[r2SCAN] MgCdZnS₃ in C222₁, no. 20 (remark: doubtful: it includes the strain energy of another functional's geometry): formation enthalpy = -1.1 eV per atom
[PBEsol+D3(BJ)] SnGeO₄ in P2, no. 3 (remark: doubtful: it includes the strain energy of another functional's geometry): formation enthalpy = -1.6 eV per atom
[PBEsol] Mg₂ZnAs₂P₄ in P4̄2m, no. 111 (remark: doubtful: it includes the strain energy of another functional's geometry): formation enthalpy = 0.0 eV per atom
[r2SCAN] orthorhombic PdS2 in Pbca, sheet, 1 layer (remark: doubtful: it includes the strain energy of another functional's geometry): formation enthalpy = -0.3 eV per atom